First-principles data

crystal	system	functional	remark	shortest Ir-Ir bond length at the adsorbate/surface interface [Å]
atomic Ir adsorbed on Ir(211) precovered with 11.0 O per nm²	1.09 nm² cell	rev-vdW-DF2	the layer rearranges into a higher form than its reference, and a lower one may exist; an adsorbed state may be short-lived; the search may have missed a lower arrangement of the layer	2.58